Simulation summary

Compound; Symmetry; Case; Method; Result
YV2Ge2; I4/mmm; -; LDA; formation energy per atom -0.61 eV/atom
calcite CaCO3; R-3c; +2.25% biaxial strain in the (10-10) plane, other dimensions held; PET-MAD-S 1.6 (machine-learned potential); "elastic strain energy 6.833 meV per atom; mean biaxial stress (tension positive) 3.763 GPa"
ordered GaP0.5As0.25Sb0.25; P-4m2; -; PET-OMat-S (machine-learned potential); formation energy per atom -0.28 eV/atom
Be2Si2P3Bi; C2; -; PET-OMat-S (machine-learned potential); atomic volume 19.1 A^3/atom
cubic perovskite barium metasilicate; -; -; optPBE-vdW; electron effective mass 0.20 m_0
ordered CdGeAs0.5P1.5; C2; ε_[100] = -2%, uniaxial; optB86b-vdW; calculated energy gap 0.49 eV
Ge1 O4 Ti1; Cc; -1% isotropic strain within the (100) plane; G0W0+BSE; "lowest direct exciton binding energy 2.110 eV; lowest bright exciton energy 5.334 eV; refractive index n at 589 nm with electron-hole interaction 1.713"
HgZnSTe; I212121; -; r2SCAN; longest center-to-vertex distance in the S coordination polyhedron 2.612 Å
Ir1 Mg1 Zn2; I-4m2; -; PBEsol; "stiffness matrix element C13 103.6 GPa; stiffness matrix element C33 195.8 GPa; stiffness matrix element C44 70.03 GPa; free-carrier plasma energy averaged over all directions 5.371 eV; bare in-plane plasma frequency ωp,ab 5.313 eV; ħω_p,c 5.485 eV"
Ba1 Ni1 O4 Sr2; C2/c; -; PBEsol; formation energy per atom -2.23 eV/atom
Pd1 Y1; Cmcm; ε_[010] = +2.4%, uniaxial; r2SCAN; "cell length a 3.717 Å; unit cell dimension b 10.71 Å; cell parameter along the c axis 4.510 Å; density 7.226 g/cm3; average nearest-neighbor distance 2.939 Å; minimum first-shell distance around Pd 2.904 Å"
S2 Sb2 Se1; R-3m; -; r2SCAN+D3(BJ); "cell length a 3.934 Å; cell parameter along the c axis 28.21 Å; density 5.095 g/cm3; average nearest-neighbor distance 2.729 Å; minimum first-shell distance around Se 2.975 Å; longest center-to-vertex distance in the Se coordination polyhedron 2.975 Å"